First-principles data

| Compound | Symmetry | System | Functional | Remark | Smallest-magnitude principal value of the ²⁹Si hyperfine tensor [MHz] | Median-magnitude eigenvalue of A(²⁹Si) [MHz] | ²⁹Si principal hyperfine coupling constant of largest magnitude [MHz] |
|---|---|---|---|---|---|---|---|
| zinc-blende Si0.5Ge0.5 | F-43m | Si vacancy defect (Vac_Si), an ordered alloy, charge -3, spin 1/2, about C2v symmetry, nucleus: Si with 4 Ge at 2.41 to 2.47 Å, 2.47 Å from the atom with the most spin, mean of 2 alike | DFT-HSE06 | the isotropic part lacks core polarization | -47.8 | -49.8 | -70.4 |
| sinoite (disilicon dinitride oxide) | - | Si vacancy defect (Vac_Si), charge -1, spin 1/2, about C1 symmetry, nucleus: Si with 1 O at 1.63 Å and 3 N at 1.72 to 1.73 Å, 3.7 Å from the atom with the most spin | DFT-HSE06 | this charge is never the stable one; the isotropic part lacks core polarization | 1.13 | 1.59 | 2.06 |
| diamond cubic Si | Fd-3m | interstitial Y, charge +2, spin 1/2, about C3v symmetry, nucleus: Si with 4 Si at 2.35 Å, 5.99 Å from the atom with the most spin, mean of 3 alike | DFT-HSE06 | the isotropic part lacks core polarization | -15.3 | -15.5 | -17.2 |
| β-trisilicon tetranitride | - | C in an interstitial position (C_i), charge +1, spin 1/2, about C1 symmetry, nucleus: Si with 3 N at 1.71 to 1.74 Å and 1 C at 1.82 Å, 1.82 Å from the atom with the most spin | DFT-HSE06 | the isotropic part lacks core polarization | 38.7 | 42.0 | 47.6 |